[PET-MAD, in a cluster expansion on structures that the potential relaxed and DFT didn't] BeSnAsP (Cc), pair: As P: order–disorder Tc (MLIP cluster expansion) = 80 K, temperature of complete disorder from a cluster expansion fitted to a machine-learned potential = 80 K, antisite concentration at 1000 K from a cluster expansion fitted to a machine-learned potential = 50 %, E_ord (MLIP-CE) = 3 meV/atom